Computed values

K2HgO2 [I4/mmm], -1% uniaxial strain along [110]
functional: PBEsol
lowest optical phonon at the zone centre (negative if imaginary): 81.28 cm⁻¹
mean electronic relative permittivity: 3.176
long-wavelength refractive index (mean over directions): 1.782

silver monoxide [P4_2/mmc], +1.5% biaxial strain in the (001) plane, other dimensions held
functional: LDA
lowest optical phonon at the zone centre (negative if imaginary): 122.9 cm⁻¹

platinum(IV) sulfide [P-3m1], -1.6% biaxial strain in the (0001) plane
functional: r2SCAN+D3(BJ)-ATM
remark: doubtful: it relaxed to a cell whose proportions differ from the given one's by over 8%
lowest optical phonon at the zone centre (negative if imaginary): 307.2 cm⁻¹

AgCuCl2 [R3m], at 6 GPa
functional: GFN1-xTB (tight binding)
lowest optical phonon at the zone centre (negative if imaginary): 19.99 cm⁻¹

SbBiSe2Te [R3m]
functional: r2SCAN+D3(BJ)
lowest optical phonon at the zone centre (negative if imaginary): 40.82 cm⁻¹

TiSn3O8 [Cmmm]
functional: PBEsol
lowest optical phonon at the zone centre (negative if imaginary): 116.2 cm⁻¹
mean electronic relative permittivity: 5.154

Sn2PbSeTe2 [P3m1]
functional: PET-OMat-S (machine-learned potential)
lowest optical phonon at the zone centre (negative if imaginary): 31.27 cm⁻¹

Pb3Zr2TiO9 [Pm]
functional: MACE-MPA-0 (machine-learned potential)
lowest optical phonon at the zone centre (negative if imaginary): -48.74 cm⁻¹

YInAl2N4 [Cm]
functional: PET-OMat-S (machine-learned potential)
lowest optical phonon at the zone centre (negative if imaginary): -187.1 cm⁻¹

PbHgS2 [R-3m], at 8 GPa
functional: LDA
lowest optical phonon at the zone centre (negative if imaginary): 74.65 cm⁻¹

IrCoAl4 [P4/mmm]
functional: MACE-MPA-0 (machine-learned potential)
lowest optical phonon at the zone centre (negative if imaginary): 114.0 cm⁻¹

Nb2ZrMoO8 [Pmm2]
functional: PET-OMat-S (machine-learned potential)
lowest optical phonon at the zone centre (negative if imaginary): 83.01 cm⁻¹